Simulation summary

TiMoC2 (I41/amd, #141)
functional: DFT-r2SCAN
volumetric mass density: 6.86 g/cm³
cohesive energy: 6.89 eV/atom
N(EF): 0.46 per eV per atom

TlAsS2 (Cc, #9)
functional: DFT-r2SCAN
modulus of rigidity (G): 9 GPa
elastic modulus: 22 GPa

LaZnSi (P-6m2, #187), spin-orbit: if heavy
functional: DFT-r2SCAN
r2SCAN resistivity of a square wire of width 8 nm at 300 K, including any spin-orbit correction: 68.2 μΩ cm

NiZnAl4 (P4/mmm, #123), treated as non-magnetic
functional: DFT-r2SCAN
volumetric mass density: 4.47 g/cm³
cohesive energy: 3.61 eV/atom
N(EF): 0.381 per eV per atom